First-principles data

[HSE06@PBE] wurtzite ZnO [P63mc], (11-20) surface, 6.6 Å film: theoretical E_g (direct) = 3.099 eV [experiment: bulk ZnO (wurtzite, P63mc): band gap 3.37 eV (bulk)]
[PBE0@PBE] HfZrS6 [Pm]: theoretical E_g (direct) = 2.778 eV
[HSE06@PBE] CaSeO₃ (calcium selenite) [Pnma, #62]: theoretical E_g (direct) = 5.748 eV
[PBE] Cd₂AsBr(11-20) [P3m1, #156], film thickness 9.0 Å: theoretical E_g (direct) = 0.849 eV
[PBE] Cs₂TiCl₄Br₂(110) [Imm2, #44], film thickness 6.0 Å: theoretical E_g (direct) = 1.934 eV
[RPBE] diamond-cubic Ge [Fd-3m], (001) surface, 4.3 Å film, hydrogen-capped: theoretical E_g (direct) = 2.112 eV
[PBEsol] magnesium zinc oxide Mg₄ZnO₅ [C2/m, #12], (110)-oriented surface, film thickness 11.3 Å: theoretical E_g (direct) = 1.864 eV
[HSE06@PBE] BiSb₃S₃Te₃ [Cm, #8], two-dimensional (2D) nanosheet, 1L: theoretical E_g (direct) = 1.354 eV